Simulation summary

BaNbP2 in R-3m by OFR2 -> electronic density of states near the Fermi level (within about 0.2 eV) 0.642 states/eV per atom, Fermi-surface average of vF 3.530 10⁵ m/s
BiIn2 in Fm-3m by r²SCAN -> electronic density of states near the Fermi level (within about 0.2 eV) 0.714 states/eV per atom
hafnium mononitride (HfN) in P63/mmc, P63/mmc before relaxation by revTPSS -> electronic density of states near the Fermi level (within about 0.2 eV) 0.259 states/eV per atom
Pt5ScSb in P4/mmm by r2SCAN+D3(BJ) -> electronic density of states near the Fermi level (within about 0.2 eV) 0.149 states/eV per atom
rock-salt CoO in Fm-3m, +1.6% biaxial strain in the (110) plane, other dimensions held by PBEsol+SOC (remark: not the ground state) -> electronic density of states near the Fermi level (within about 0.2 eV) 1.978 states/eV per atom, maximum site-projected spin moment 2.471 μ_B, maximum on-site orbital magnetic moment (absolute value) 0.179 μ_B; vs measured: unstrained CoO (NaCl type, Fm-3m): ordered moment 3.8 μB (for Co, extrapolated to 0 K)
Mn3Ge in P63/mmc, at 8 GPa by PBEsol -> electronic density of states near the Fermi level (within about 0.2 eV) 1.299 states/eV per atom, spin polarization ratio near the Fermi energy 55.15 %, maximum site-projected spin moment 1.370 μ_B; vs measured: Mn3Ge (hexagonal, P63/mmc) at ambient pressure: ordered moment 2 μB (for Mn, neutron diffraction)
ZnAg4Sc5 in P4/mmm by r²SCAN -> electronic density of states near the Fermi level (within about 0.2 eV) 0.745 states/eV per atom
MgYRh2Si2 in P-3m1 by WC -> electronic density of states near the Fermi level (within about 0.2 eV) 0.429 states/eV per atom
Hf2Ge in I4/mcm, -1.6% (110) biaxial strain by HISS+SOC -> electronic density of states near the Fermi level (within about 0.2 eV) 0.318 states/eV per atom
TiAuAl in P63/mmc, -0.75% biaxial strain in the (10-10) plane by r2SCAN+SOC -> electronic density of states near the Fermi level (within about 0.2 eV) 0.837 states/eV per atom, E(ε) − E(0) 1.455 meV/atom, average in-plane stress (tensile positive) -1.899 GPa
Nb5Te4 in I4/m by optB88-vdW -> electronic density of states near the Fermi level (within about 0.2 eV) 0.633 states/eV per atom
CoW4Nb5 in P4/mmm by r²SCAN (remark: not the ground state; doubtful) -> electronic density of states near the Fermi level (within about 0.2 eV) 0.716 states/eV per atom